Computed values

r2SCAN+rVV10 predicts that KBeAlF6 (C2) has a magnetization M of 0.00 μB per atom.

DFT-PBE predicts that monoclinic KInSnS4 (No. 11) has a magnetization M of 0.00 μB per atom.